Relaxed structures from a DFT study of the reaction O-H* + Ga(NMe2)3 → O-Ga(NMe2)2* + HNMe2 (first ligand exchange) on hydroxylated bixbyite In2O3(111), with 3.4 bridging OH per nm²

They can include metastable forms and reference structures, such as a clean host or a free molecule. Learned potentials proposed many of the starting structures, and made any amorphous part.

A slab (C6GaH30In48N3O78), relaxed in r2SCAN+rVV10 with the first 49 atoms held:
166
Lattice="14.3236 0 0 -7.1618 12.4046 0 0 0 27.5" pbc="T T F"
H 4.276 0.312 6.001
H 11.913 3.546 6
H 5.291 8.563 6
H 0.086 6.326 6.257
H -1.729 9.163 6.256
H 1.632 9.319 6.257
O 4.125 0.157 6.938
O 12.12 3.493 6.937
O 5.232 8.755 6.94
O -0.043 6.332 7.211
O 1.694 9.202 7.21
O -1.659 9.272 7.21
O 3.449 5.996 7.621
O -3.697 6.417 7.621
O 0.241 12.394 7.621
O 8.838 3.029 7.812
O 5.363 3.233 7.812
O 7.277 6.14 7.812
O 10.528 0.131 7.859
O 2.008 3.218 7.858
O 8.942 9.053 7.859
In -1.904 5.331 8.169
In 3.492 8.091 8.17
In -1.595 11.385 8.169
In 3.666 1.933 8.328
In 7.031 1.986 8.265
In 10.812 2.209 8.328
In 9.084 5.096 8.264
In 5.364 5.319 8.264
In 7 8.26 8.328
In -0.003 8.269 8.389
In 1.7 5.216 8.525
In -3.497 8.32 8.525
In 1.79 11.269 8.525
In 0.347 2.245 8.673
In -5.394 10.978 8.673
In 5.04 11.583 8.672
O 1.87 0.644 8.817
O 12.826 1.298 8.816
O 6.782 10.46 8.818
O -0.257 4.351 9.133
O 3.517 10.007 9.134
O -3.268 10.448 9.133
O 5.279 0.783 9.196
O 11.002 4.181 9.196
O 5.197 7.437 9.195
O -1.653 7.294 9.305
O 1.667 7.327 9.305
O -0.021 10.185 9.306
O 7.332 2.242 10.325
O 5.458 4.932 10.318
O 8.715 5.18 10.333
O 10.55 1.831 10.545
O 3.476 2.352 10.511
O 7.447 8.209 10.517
O 1.936 4.896 10.684
O -3.907 8.28 10.687
O 1.963 11.632 10.719
O 0.308 2.038 10.835
O -5.557 11.13 10.851
O 5.246 11.651 10.852
In 2.057 0.869 11.141
In 12.565 1.364 11.109
In 6.886 10.189 11.149
In 5.398 1.296 11.188
In 10.499 4.032 11.203
In 5.566 7.06 11.196
In 0.008 4.165 11.303
In -3.56 10.321 11.345
In 3.558 10.31 11.33
In 7.159 4.11 11.368
In 3.813 4.226 11.437
In 8.903 6.974 11.431
In 8.762 1.178 11.501
In 1.788 6.953 11.469
In -2.062 7.418 11.473
In 0.263 10.464 11.504
O -0.287 6.276 11.771
O -1.607 9.537 11.835
O -1.919 3.399 11.926
O 1.902 9.029 11.856
O 5.201 9.042 11.913
O -3.282 12.386 11.92
O 6.888 0.09 12.076
O 10.833 5.912 12.108
O 3.763 6.41 12.094
O 5.593 3.032 12.376
O 8.896 3.26 12.39
O 6.981 6.005 12.368
O 12.75 0.981 13.232
O 1.65 1.01 13.288
O 7.177 10.487 13.307
O 3.326 4.076 13.439
O 8.995 7.464 13.423
O 0.283 3.984 13.481
O -3.885 10.175 13.529
O 9.114 0.757 13.6
O 3.643 10.669 13.551
O 1.481 6.982 13.849
O -1.926 7.601 13.773
O 0.357 10.289 13.793
In -0.373 6.066 13.94
In -1.645 3.094 14.083
In 2.081 9.091 14.128
In 5.4 9.379 14.059
In -1.743 9.681 14.141
In -3.734 12.373 14.075
In 0.048 0.007 14.209
In 7.169 0.085 14.226
In 11.021 0.243 14.24
In 3.512 6.041 14.29
In 10.631 6.322 14.286
In 5.209 3.18 14.446
In 7.274 6.278 14.434
In 8.752 9.272 14.44
In 8.967 2.949 14.47
In 1.894 2.969 14.472
O 3.894 8.072 14.642
O -1.879 11.737 14.666
O -2.009 5.054 14.781
O 7.039 2.18 14.896
O 8.954 5.033 14.887
O 5.473 5.231 14.901
O 10.934 2.253 14.975
O 3.646 1.871 15.062
O 6.932 8.295 15.051
O 0.03 1.974 15.385
O -5.499 11.424 15.405
O 5.508 11.607 15.392
O 2.213 4.788 15.728
O -4.29 7.973 15.756
H -0.567 7.484 16.241
H -0.114 1.997 16.336
O 0.663 12.006 16.263
N 1.915 9.343 16.421
H -5.421 11.569 16.354
H 5.538 11.588 16.353
H 9.579 7.638 16.536
N -1.33 9.441 16.458
H 2.994 11.162 16.516
H 2.561 4.656 16.615
H 1.397 7.28 16.604
H -2.286 7.567 16.642
H 3.99 9.676 16.606
H 7.449 0.315 16.792
C -1.312 8.015 16.835
H -3.385 9.688 16.896
C 3.05 10.145 16.911
H -2.415 11.184 16.934
H 3.071 7.667 16.971
Ga 0.321 10.311 17.022
C 2.041 8.021 17.073
C -2.428 10.124 17.189
H -1.06 7.859 17.891
H 3.035 10.212 18.006
H 1.8 8.087 18.143
H -2.311 10.016 18.273
H 1.584 12.375 18.588
N 0.376 10.672 18.85
C 1.163 11.758 19.384
H -0.697 8.99 19.519
C -0.11 9.823 19.907
H 7.723 0.011 20.033
H 2.007 11.399 19.999
H 0.709 9.394 20.509
H -0.757 10.377 20.608

A slab (C6GaH30In48N3O78), relaxed in r2SCAN+rVV10 with the first 49 atoms held:
166
Lattice="14.3236 0 0 -7.1618 12.4046 0 0 0 27.5" pbc="T T F"
H 4.276 0.312 6.001
H 11.913 3.546 6
H 5.291 8.563 6
H 0.086 6.326 6.257
H -1.729 9.163 6.256
H 1.632 9.319 6.257
O 4.125 0.157 6.938
O 12.12 3.493 6.937
O 5.232 8.755 6.94
O -0.043 6.332 7.211
O 1.694 9.202 7.21
O -1.659 9.272 7.21
O 3.449 5.996 7.621
O -3.697 6.417 7.621
O 0.241 12.394 7.621
O 8.838 3.029 7.812
O 5.363 3.233 7.812
O 7.277 6.14 7.812
O 10.528 0.131 7.859
O 2.008 3.218 7.858
O 8.942 9.053 7.859
In -1.904 5.331 8.169
In 3.492 8.091 8.17
In -1.595 11.385 8.169
In 3.666 1.933 8.328
In 7.031 1.986 8.265
In 10.812 2.209 8.328
In 9.084 5.096 8.264
In 5.364 5.319 8.264
In 7 8.26 8.328
In -0.003 8.269 8.389
In 1.7 5.216 8.525
In -3.497 8.32 8.525
In 1.79 11.269 8.525
In 0.347 2.245 8.673
In -5.394 10.978 8.673
In 5.04 11.583 8.672
O 1.87 0.644 8.817
O 12.826 1.298 8.816
O 6.782 10.46 8.818
O -0.257 4.351 9.133
O 3.517 10.007 9.134
O -3.268 10.448 9.133
O 5.279 0.783 9.196
O 11.002 4.181 9.196
O 5.197 7.437 9.195
O -1.653 7.294 9.305
O 1.667 7.327 9.305
O -0.021 10.185 9.306
O 7.331 2.243 10.325
O 5.459 4.933 10.319
O 8.715 5.184 10.332
O 10.55 1.832 10.543
O 3.476 2.351 10.511
O 7.447 8.209 10.518
O 1.937 4.896 10.684
O -3.907 8.281 10.688
O 1.963 11.631 10.719
O 0.307 2.037 10.835
O -5.557 11.13 10.851
O 5.246 11.651 10.853
In 2.057 0.868 11.14
In 12.563 1.363 11.111
In 6.886 10.19 11.15
In 5.399 1.296 11.187
In 10.5 4.035 11.203
In 5.567 7.062 11.197
In 0.009 4.163 11.302
In -3.559 10.321 11.346
In 3.557 10.309 11.33
In 7.16 4.113 11.367
In 3.814 4.225 11.435
In 8.904 6.976 11.433
In 8.762 1.179 11.496
In 1.788 6.953 11.469
In -2.061 7.418 11.473
In 0.265 10.462 11.505
O -0.286 6.273 11.769
O -1.606 9.536 11.835
O -1.92 3.397 11.928
O 1.903 9.028 11.857
O 5.201 9.044 11.915
O -3.282 12.386 11.919
O 6.889 0.088 12.074
O 10.832 5.913 12.11
O 3.763 6.41 12.092
O 5.596 3.031 12.377
O 8.897 3.266 12.387
O 6.981 6.008 12.37
O 12.744 0.979 13.237
O 1.649 1.007 13.289
O 7.177 10.488 13.308
O 3.327 4.074 13.437
O 8.996 7.467 13.427
O 0.283 3.98 13.481
O -3.884 10.178 13.528
O 9.116 0.767 13.589
O 3.636 10.668 13.557
O 1.482 6.981 13.848
O -1.924 7.595 13.77
O 0.36 10.282 13.797
In -0.373 6.062 13.938
In -1.646 3.091 14.085
In 2.082 9.093 14.135
In 5.4 9.385 14.062
In -1.744 9.678 14.14
In -3.732 12.373 14.074
In 0.044 0.006 14.211
In 7.169 0.096 14.223
In 11.011 0.241 14.246
In 3.513 6.039 14.283
In 10.635 6.326 14.29
In 5.212 3.18 14.446
In 7.275 6.282 14.435
In 8.754 9.275 14.444
In 1.894 2.966 14.469
In 8.972 2.957 14.465
O 3.893 8.073 14.635
O -1.873 11.742 14.659
O -2.008 5.052 14.783
O 7.047 2.186 14.898
O 8.957 5.039 14.89
O 5.473 5.233 14.901
O 10.931 2.252 14.981
O 3.648 1.871 15.06
O 6.932 8.298 15.054
O 0.03 1.971 15.386
O -5.501 11.424 15.406
O 5.5 11.596 15.394
O 2.214 4.78 15.726
O -4.278 7.985 15.758
O 0.774 11.947 16.189
H -0.115 1.994 16.337
H -0.586 7.476 16.295
N -1.333 9.453 16.418
H -5.421 11.567 16.355
H 5.53 11.567 16.355
H 1.384 7.203 16.495
H 9.595 7.652 16.542
N 1.917 9.269 16.476
H 2.566 4.645 16.611
H 3.034 11.059 16.64
H 4 9.552 16.662
H 7.832 0.284 16.794
H -2.287 7.598 16.756
H 3.064 7.55 16.862
C -1.304 8.053 16.879
H -3.369 9.723 16.923
H -2.387 11.214 16.913
C 2.039 7.898 17.014
C 3.073 10.028 16.996
Ga 0.347 10.294 16.996
C -2.397 10.156 17.176
H -1.014 7.979 17.938
H 1.822 7.857 18.087
H 3.065 10.055 18.093
H -2.237 10.046 18.255
H 6.605 0.239 18.42
N 0.32 10.761 18.809
C -0.383 11.945 19.244
H 0.958 8.912 19.578
H -1.375 11.721 19.676
C 0.408 9.803 19.883
H 7.346 0.078 20.02
H -0.58 9.472 20.254
H 0.938 10.23 20.749

A slab (C6GaH30In48N3O78), relaxed in r2SCAN+rVV10 with the first 49 atoms held:
166
Lattice="14.3236 0 0 -7.1618 12.4046 0 0 0 27.5" pbc="T T F"
H 4.276 0.312 6.001
H 11.913 3.546 6
H 5.291 8.563 6
H 0.086 6.326 6.257
H -1.729 9.163 6.256
H 1.632 9.319 6.257
O 4.125 0.157 6.938
O 12.12 3.493 6.937
O 5.232 8.755 6.94
O -0.043 6.332 7.211
O 1.694 9.202 7.21
O -1.659 9.272 7.21
O 3.449 5.996 7.621
O -3.697 6.417 7.621
O 0.241 12.394 7.621
O 8.838 3.029 7.812
O 5.363 3.233 7.812
O 7.277 6.14 7.812
O 10.528 0.131 7.859
O 2.008 3.218 7.858
O 8.942 9.053 7.859
In -1.904 5.331 8.169
In 3.492 8.091 8.17
In -1.595 11.385 8.169
In 3.666 1.933 8.328
In 7.031 1.986 8.265
In 10.812 2.209 8.328
In 9.084 5.096 8.264
In 5.364 5.319 8.264
In 7 8.26 8.328
In -0.003 8.269 8.389
In 1.7 5.216 8.525
In -3.497 8.32 8.525
In 1.79 11.269 8.525
In 0.347 2.245 8.673
In -5.394 10.978 8.673
In 5.04 11.583 8.672
O 1.87 0.644 8.817
O 12.826 1.298 8.816
O 6.782 10.46 8.818
O -0.257 4.351 9.133
O 3.517 10.007 9.134
O -3.268 10.448 9.133
O 5.279 0.783 9.196
O 11.002 4.181 9.196
O 5.197 7.437 9.195
O -1.653 7.294 9.305
O 1.667 7.327 9.305
O -0.021 10.185 9.306
O 7.324 2.25 10.325
O 5.459 4.938 10.324
O 8.728 5.203 10.336
O 10.552 1.84 10.536
O 3.472 2.35 10.524
O 7.453 8.213 10.522
O 1.937 4.892 10.689
O -3.904 8.278 10.689
O 1.961 11.641 10.701
O 0.299 2.028 10.843
O -5.556 11.142 10.84
O 5.246 11.645 10.852
In 12.549 1.347 11.148
In 2.049 0.871 11.175
In 5.388 1.311 11.184
In 10.507 4.045 11.207
In 5.571 7.076 11.206
In 6.887 10.19 11.16
In 0.005 4.148 11.31
In -3.58 10.336 11.308
In 3.554 10.307 11.339
In 7.166 4.13 11.364
In 3.816 4.229 11.449
In 8.766 1.19 11.479
In 1.79 6.943 11.47
In 8.907 6.986 11.461
In -2.055 7.393 11.454
In 0.283 10.467 11.463
O -0.287 6.259 11.78
O 1.876 9.015 11.839
O -1.606 9.532 11.766
O -1.925 3.392 11.937
O 5.203 9.048 11.938
O -3.271 12.392 11.953
O 6.854 0.071 12.057
O 10.851 5.924 12.133
O 3.771 6.409 12.106
O 5.61 3.039 12.384
O 8.894 3.289 12.378
O 6.998 6.027 12.376
O 1.631 0.973 13.321
O 12.687 0.96 13.28
O 7.226 10.474 13.289
O 9.09 0.782 13.54
O 0.275 3.953 13.489
O 3.328 4.064 13.451
O 9.038 7.472 13.462
O -3.876 10.192 13.481
O 3.548 10.638 13.511
O 1.505 6.967 13.836
O -1.85 7.631 13.806
O 0.347 10.312 13.766
In -1.769 9.698 13.941
In -0.339 6.039 13.956
In -1.674 3.064 14.098
In 2.076 9.085 14.128
In 5.391 9.437 14.098
In -3.718 12.341 14.112
In 7.176 0.072 14.175
In 7.153 12.375 14.248
In 3.526 6.043 14.298
In -3.66 6.343 14.327
In 10.936 0.172 14.375
In 8.964 2.952 14.448
In 5.215 3.17 14.45
In 7.287 6.289 14.449
In 1.889 2.93 14.465
In 8.765 9.285 14.459
O 3.892 8.088 14.698
O -1.994 5.06 14.781
O -1.832 11.627 14.786
O 7.042 2.112 14.901
O 8.962 5.038 14.888
O 5.486 5.218 14.903
O 3.671 1.836 15.042
O 10.897 2.265 14.995
O 6.943 8.296 15.044
O 5.474 11.42 15.322
O 0.017 1.942 15.402
O -5.474 11.398 15.409
O 2.211 4.75 15.716
O -4.085 8.12 15.698
O 2.377 12.097 16.094
H -0.397 8.648 16.19
H -0.121 10.403 16.33
H 5.134 11.095 16.271
H -0.135 1.945 16.354
N 1.639 9.202 16.421
H -5.415 11.508 16.364
H 9.465 0.514 16.595
H 2.481 4.648 16.633
H 1.381 7.103 16.634
H -4.232 7.965 16.635
C 0.206 9.426 16.686
H 3.033 7.677 16.863
H 4.9 8.551 17.002
C 1.989 7.912 17.052
Ga 2.592 10.662 17.332
N 4.496 10.545 17.558
C 5.151 9.258 17.794
H -0.011 9.364 17.759
H 6.24 9.386 17.77
H 7.512 0.095 17.875
H 1.807 7.945 18.136
H 11.662 0.105 18.328
H 6.06 11.666 18.409
C 4.973 11.544 18.517
H 4.888 8.82 18.767
C 0.502 12.011 18.841
N 1.742 11.272 18.868
H -0.384 11.378 19.026
H 7.657 0.393 19.611
H 4.771 11.27 19.56
H 2.864 10.009 20.113
C 1.932 10.581 20.121
H 1.114 9.874 20.351
H 1.986 11.286 20.965

A slab (C6GaH30In48N3O78), relaxed in r2SCAN+rVV10 with the first 49 atoms held:
166
Lattice="14.3236 0 0 -7.1618 12.4046 0 0 0 27.5" pbc="T T F"
H 4.276 0.312 6.001
H 11.913 3.546 6
H 5.291 8.563 6
H 0.086 6.326 6.257
H -1.729 9.163 6.256
H 1.632 9.319 6.257
O 4.125 0.157 6.938
O 12.12 3.493 6.937
O 5.232 8.755 6.94
O -0.043 6.332 7.211
O 1.694 9.202 7.21
O -1.659 9.272 7.21
O 3.449 5.996 7.622
O -3.696 6.416 7.621
O 0.241 12.394 7.621
O 8.838 3.029 7.812
O 5.363 3.233 7.812
O 7.277 6.14 7.812
O 10.528 0.13 7.859
O 2.008 3.218 7.858
O 8.942 9.052 7.859
In -1.904 5.331 8.169
In 3.492 8.091 8.17
In -1.595 11.385 8.169
In 3.666 1.933 8.328
In 7.031 1.986 8.265
In 10.812 2.209 8.328
In 9.084 5.096 8.264
In 5.364 5.319 8.264
In 7 8.26 8.328
In -0.003 8.269 8.389
In 1.7 5.216 8.525
In -3.497 8.32 8.525
In 1.79 11.269 8.525
In 0.347 2.245 8.673
In -5.394 10.978 8.673
In 5.04 11.583 8.672
O 1.87 0.644 8.817
O 12.826 1.298 8.816
O 6.782 10.46 8.818
O -0.257 4.351 9.133
O 3.517 10.007 9.134
O -3.268 10.448 9.133
O 5.279 0.783 9.196
O 11.002 4.181 9.196
O 5.198 7.437 9.195
O -1.653 7.294 9.305
O 1.667 7.327 9.305
O -0.021 10.185 9.306
O 7.27 2.267 10.344
O 8.712 5.192 10.323
O 5.396 4.939 10.355
O 10.533 1.848 10.521
O 7.458 8.215 10.504
O 3.476 2.369 10.581
O 1.96 4.879 10.73
O -3.901 8.264 10.679
O 1.941 11.655 10.68
O 0.288 2.026 10.837
O -5.558 11.12 10.832
O 5.264 11.65 10.83
In 2.054 0.854 11.131
In 6.883 10.177 11.133
In 5.386 1.324 11.227
In 12.525 1.349 11.152
In 10.487 4.044 11.203
In 5.56 7.064 11.197
In 0.006 4.134 11.315
In -3.576 10.31 11.291
In 3.568 10.348 11.293
In 7.121 4.144 11.39
In 8.907 6.979 11.44
In -2.051 7.38 11.447
In 0.254 10.5 11.447
In 8.734 1.209 11.454
In 1.807 6.923 11.469
In 3.806 4.228 11.632
O -0.271 6.253 11.78
O 1.886 9.019 11.762
O -1.601 9.511 11.768
O -1.934 3.392 11.943
O 5.189 9.037 11.913
O -3.268 12.351 11.897
O 6.849 0.064 12.124
O 10.855 5.922 12.127
O 3.778 6.434 12.185
O 7.032 6.065 12.334
O 8.865 3.337 12.375
O 5.543 3.081 12.477
O 1.586 0.902 13.239
O 12.602 0.925 13.27
O 7.192 10.464 13.268
O 9.114 0.851 13.449
O 9.056 7.489 13.449
O 3.603 10.709 13.423
O 0.275 3.923 13.507
O -3.871 10.157 13.467
O 3.257 4.2 13.726
O -1.853 7.606 13.8
O 0.364 10.22 13.765
In -0.335 6.035 13.937
O 1.508 6.988 13.894
In 2.108 9.142 13.928
In -1.75 9.661 13.95
In -3.666 12.252 14.038
In -1.707 3.037 14.104
In 5.391 9.458 14.06
In 7.108 12.365 14.163
In 7.317 0.007 14.315
In -3.643 6.333 14.323
In 10.818 0.179 14.432
In 1.866 2.762 14.363
In 8.962 2.948 14.444
In 3.627 6.198 14.405
In 7.364 6.323 14.402
In 8.761 9.291 14.466
In 5.246 3.186 14.635
O 3.805 8.293 14.74
O 3.677 1.729 14.807
O -1.971 5.045 14.788
O 5.581 5.326 14.798
O -1.776 11.565 14.789
O 7.091 2.09 14.929
O 9.005 5.047 14.89
O 10.882 2.26 15.041
O 6.928 8.323 15.034
O -0.106 1.837 15.338
O -5.523 11.379 15.374
O 5.441 11.426 15.37
O -4.092 8.114 15.694
O 1.937 11.84 15.667
H -0.176 1.79 16.297
H 5.528 11.285 16.319
H -5.431 11.489 16.326
O 1.926 3.541 16.396
H -4.201 7.975 16.638
H 1.884 12.034 16.607
H 1.188 6.131 16.676
N 3.304 6.133 16.731
H 1.933 7.739 16.684
H 1.089 3.754 16.819
N 4.95 3.313 16.945
H 5.334 6.7 16.876
H 4.195 8.023 17.043
H 3.921 1.479 17.145
H 6.335 4.901 17.08
C 2.006 6.725 17.091
H 5.679 1.344 17.17
H 7.02 3.293 17.339
C 4.375 6.979 17.304
Ga 3.348 4.309 17.393
C 4.832 1.951 17.505
C 6.152 3.931 17.535
H 1.867 6.779 18.178
H 4.424 6.889 18.395
H 4.834 1.98 18.602
H 6.053 4.047 18.624
H 1.936 2.21 18.732
N 2.664 4.139 19.125
C 2.215 2.841 19.579
H 3.352 5.963 19.909
H 2.979 2.294 20.159
H 1.334 2.939 20.231
C 3.077 4.96 20.238
H 3.936 4.544 20.795
H 2.257 5.071 20.963

A slab (C4GaH23In48N2O78), relaxed in r2SCAN+rVV10 with the first 49 atoms held:
156
Lattice="14.3236 0 0 -7.1618 12.4046 0 0 0 27.5" pbc="T T F"
H 4.276 0.312 6.001
H 11.913 3.546 6
H 5.291 8.563 6
H 0.086 6.326 6.257
H -1.729 9.163 6.256
H 1.632 9.319 6.257
O 4.125 0.157 6.938
O 12.12 3.493 6.937
O 5.232 8.755 6.94
O -0.043 6.332 7.211
O 1.694 9.202 7.21
O -1.659 9.272 7.21
O 3.449 5.996 7.621
O -3.697 6.417 7.621
O 0.241 12.394 7.621
O 8.838 3.029 7.812
O 5.363 3.233 7.812
O 7.277 6.14 7.812
O 10.528 0.131 7.859
O 2.008 3.218 7.858
O 8.942 9.053 7.859
In -1.904 5.331 8.169
In 3.492 8.091 8.17
In -1.595 11.385 8.169
In 3.666 1.933 8.328
In 7.031 1.986 8.265
In 10.812 2.209 8.328
In 9.084 5.096 8.264
In 5.364 5.319 8.264
In 7 8.26 8.328
In -0.003 8.269 8.389
In 1.7 5.216 8.525
In -3.497 8.32 8.525
In 1.79 11.269 8.525
In 0.347 2.245 8.673
In -5.394 10.978 8.673
In 5.04 11.583 8.672
O 1.87 0.644 8.817
O 12.826 1.298 8.816
O 6.782 10.46 8.818
O -0.257 4.351 9.133
O 3.517 10.007 9.134
O -3.268 10.448 9.133
O 5.279 0.783 9.196
O 11.002 4.181 9.196
O 5.197 7.437 9.195
O -1.653 7.294 9.305
O 1.667 7.327 9.305
O -0.021 10.185 9.306
O 7.272 2.262 10.347
O 5.424 4.94 10.346
O 8.712 5.205 10.328
O 10.535 1.845 10.516
O 7.462 8.227 10.516
O 3.482 2.362 10.568
O 1.951 4.87 10.727
O -3.902 8.266 10.673
O 1.951 11.639 10.687
O 0.283 2.029 10.839
O -5.556 11.128 10.836
O 5.258 11.638 10.832
In 2.045 0.86 11.133
In 5.396 1.316 11.228
In 12.519 1.34 11.179
In 10.496 4.045 11.209
In 5.604 7.084 11.184
In 6.889 10.194 11.175
In -0.026 4.141 11.308
In -3.569 10.31 11.284
In 3.577 10.332 11.312
In 7.137 4.144 11.392
In 1.78 6.925 11.438
In -2.056 7.387 11.448
In 8.743 1.2 11.452
In 8.914 6.987 11.461
In 0.266 10.489 11.452
In 3.818 4.217 11.57
O -0.273 6.269 11.779
O 1.896 9.003 11.785
O -1.592 9.512 11.759
O -3.276 12.36 11.903
O -1.943 3.383 11.967
O 5.205 9.031 11.96
O 6.849 0.052 12.118
O 10.845 5.933 12.128
O 3.78 6.441 12.087
O 8.871 3.331 12.37
O 7.023 6.06 12.363
O 5.539 3.089 12.473
O 12.587 0.894 13.272
O 1.624 0.982 13.255
O 7.198 10.519 13.306
O 9.116 0.824 13.438
O -3.855 10.126 13.439
O 0.257 3.981 13.473
O 9.048 7.522 13.465
O 3.594 10.668 13.459
O 3.308 4.2 13.702
O -1.844 7.608 13.797
O 0.37 10.201 13.774
In -0.346 6.039 13.948
O 1.541 6.95 13.914
In -1.745 9.659 13.946
In 2.114 9.121 13.966
In -3.705 12.213 14.022
In 5.395 9.483 14.119
In -1.716 3.022 14.168
In 3.686 6.235 14.205
In 7.321 0.005 14.304
In 14.29 0.018 14.257
In 1.823 2.856 14.292
In -3.653 6.349 14.331
In 10.822 0.175 14.447
In 8.966 2.961 14.441
In 7.367 6.371 14.432
In 8.771 9.342 14.501
In 5.306 3.256 14.635
O -2 5.054 14.768
O 5.546 5.39 14.825
O 3.814 8.23 14.805
O -1.78 11.571 14.763
O 3.796 1.68 14.871
O 7.092 2.112 14.892
O 8.979 5.065 14.884
O 10.839 2.257 15.04
O 6.941 8.357 15.056
O -5.44 11.454 15.35
O -0.368 1.804 15.393
O 5.417 11.404 15.387
O -4.077 8.141 15.69
O 1.914 11.849 15.666
H 0.283 2.178 16.048
H -5.101 11.835 16.231
H 5.516 11.339 16.343
O 1.77 2.931 16.35
H -4.134 8.04 16.644
H 1.868 12.011 16.613
Ga 3.279 1.981 16.692
N 4.776 3.187 16.962
H 3.455 4.823 17.048
H -2.416 11.803 17.061
H 6.219 1.686 17.303
H 5.156 5.226 17.383
N 2.896 0.303 17.494
C 4.372 4.479 17.531
H 6.776 3.322 17.647
C 5.915 2.648 17.715
C -3.145 11.85 17.873
H -3.501 10.827 18.061
H 1.081 1.029 18.263
C 1.894 0.362 18.555
H 4.166 4.39 18.606
H -5.687 11.768 18.737
H 5.664 2.526 18.778
H -2.641 12.19 18.79
H 2.306 0.719 19.511

A slab (C4GaH23In48N2O78), relaxed in r2SCAN+rVV10 with the first 49 atoms held:
156
Lattice="14.3236 0 0 -7.1618 12.4046 0 0 0 27.5" pbc="T T F"
H 4.276 0.312 6.001
H 11.913 3.546 6
H 5.291 8.563 6
H 0.086 6.326 6.257
H -1.729 9.163 6.256
H 1.632 9.319 6.257
O 4.125 0.157 6.938
O 12.12 3.493 6.937
O 5.232 8.755 6.94
O -0.043 6.332 7.211
O 1.694 9.202 7.21
O -1.659 9.272 7.21
O 3.449 5.996 7.621
O -3.697 6.417 7.621
O 0.241 12.394 7.621
O 8.838 3.029 7.812
O 5.363 3.233 7.812
O 7.277 6.14 7.812
O 10.528 0.131 7.859
O 2.008 3.218 7.858
O 8.942 9.053 7.859
In -1.904 5.331 8.169
In 3.492 8.091 8.17
In -1.595 11.385 8.169
In 3.666 1.933 8.328
In 7.031 1.986 8.265
In 10.812 2.209 8.328
In 9.084 5.096 8.264
In 5.364 5.319 8.264
In 7 8.26 8.328
In -0.003 8.269 8.389
In 1.7 5.216 8.525
In -3.497 8.32 8.525
In 1.79 11.269 8.525
In 0.347 2.245 8.673
In -5.394 10.978 8.673
In 5.04 11.583 8.672
O 1.87 0.644 8.817
O 12.826 1.298 8.816
O 6.782 10.46 8.818
O -0.257 4.351 9.133
O 3.517 10.007 9.134
O -3.268 10.448 9.133
O 5.279 0.783 9.196
O 11.002 4.181 9.196
O 5.197 7.437 9.195
O -1.653 7.294 9.305
O 1.667 7.327 9.305
O -0.021 10.185 9.306
O 7.321 2.228 10.339
O 5.442 4.941 10.331
O 8.723 5.186 10.34
O 10.537 1.834 10.547
O 3.477 2.354 10.521
O 7.448 8.205 10.524
O 1.943 4.89 10.684
O -3.901 8.275 10.693
O 1.958 11.652 10.712
O 0.301 2.031 10.834
O -5.55 11.138 10.832
O 5.259 11.645 10.839
In 12.548 1.359 11.133
In 2.056 0.871 11.16
In 5.387 1.314 11.185
In 10.502 4.033 11.214
In 5.561 7.079 11.215
In 6.893 10.18 11.171
In 0.004 4.148 11.308
In -3.577 10.333 11.311
In 3.581 10.331 11.319
In 7.154 4.121 11.365
In 0.268 10.48 11.439
In 8.766 1.184 11.533
In 3.807 4.228 11.477
In 1.781 6.93 11.454
In 8.903 6.978 11.466
In -2.061 7.387 11.46
O -0.289 6.264 11.77
O 1.865 9.035 11.78
O -1.587 9.537 11.788
O -1.921 3.401 11.93
O -3.256 12.386 11.945
O 5.192 9.047 11.971
O 6.856 0.055 12.084
O 10.835 5.918 12.133
O 3.756 6.43 12.132
O 5.591 3.042 12.391
O 8.88 3.254 12.389
O 6.994 6.018 12.373
O 12.658 0.959 13.234
O 1.648 0.98 13.282
O 7.251 10.466 13.27
O 0.285 3.979 13.472
O 3.297 4.076 13.478
O 9.027 7.468 13.467
O -3.873 10.179 13.468
O 3.557 10.678 13.487
O 9.047 0.733 13.657
O 1.485 7.002 13.805
O -1.862 7.62 13.792
In 2.102 9.092 13.948
O 0.367 10.265 13.915
In -0.341 6.04 13.958
In -1.786 9.675 13.968
In -1.638 3.065 14.106
In -3.739 12.341 14.103
In 7.104 0.083 14.202
In 5.383 9.472 14.159
In 7.163 12.399 14.193
In 3.487 6.072 14.337
In 10.654 6.335 14.332
In 10.968 0.204 14.37
In 7.27 6.295 14.448
In 1.85 2.925 14.505
In 8.933 2.963 14.471
In 5.168 3.196 14.458
In 8.755 9.291 14.454
O -1.995 5.067 14.781
O 3.789 8.162 14.764
O -1.86 11.61 14.786
O 6.997 2.136 14.894
O 10.885 2.322 14.932
O 8.938 5.045 14.895
O 5.452 5.252 14.892
O 3.648 1.835 15.047
O 6.921 8.295 15.038
O -0.023 1.936 15.342
O 5.586 11.401 15.289
O -5.447 11.404 15.381
O 2.164 4.804 15.694
O -4.084 8.131 15.683
H -0.369 1.609 16.268
H -5.388 11.541 16.333
O 3.349 12.24 16.511
H -4.198 8.007 16.63
H 2.26 4.816 16.65
H 10.191 0.66 16.891
Ga 5.115 11.75 17.075
H 11.667 2.302 17.271
H 3.929 8.697 17.391
N 13.248 0.938 17.561
H 6.434 8.795 17.582
C 12.397 2.033 18.039
H 2.988 10.057 18.041
H -6.488 12.323 18.146
H -1.315 2.923 18.23
C 3.888 9.457 18.19
N 5.065 10.31 18.226
C 6.272 9.521 18.395
H 7.154 10.167 18.447
C -0.008 0.684 18.526
H 0.579 1.595 18.693
H 11.873 1.79 18.976
H 3.781 8.925 19.147
H 6.23 8.961 19.34
H 13.941 0.338 19.499
